Calculations on Cu<sub>6</sub>InSn (P4/mmm) with RPBE yield a density of states within about 0.2 eV of the Fermi level of 0.309 states/eV per atom.

Calculations on hexagonal Ta<sub>5</sub>Si<sub>3</sub> with PBEsol yield a density of states within about 0.4 eV of the Fermi level of 0.618 states/eV per atom and an energy relative to the Fmmm structure of 111.7 meV/atom.